crystal; case; functional; remark; result
(hexafluoroacetylacetonato)(vinyltrimethylsilane)copper adsorbed on bare Cu(111); 0.67 intact molecules per nm²; rev-vdW-DF2; partly dissociated, with a bond stretched by over 18%; minimum Cu_ads–Cu_surf bond length 2.48 angstrom
CuCl adsorbed on Al-terminated θ-CuAl2(001) precovered with 8.2 Cl per nm²; 1.46 nm² cell; rev-vdW-DF2; "the surface itself rearranges; an adsorbed state may be short-lived; it may split as it lands"; "minimum Cu-Cu bond length between adsorbate and surface 2.33 angstrom; nearest surface Al distance from adsorbate Cu 2.60 angstrom; adsorbate Cu–Cl bond length 2.11 angstrom"